compound, symmetry, method, remark, maximum zone-center phonon frequency (no LO-TO splitting) [cm⁻¹]
TlCaCl3, Pm-3m, MACE-MPA-0 (machine-learned potential), without LO-TO splitting, 253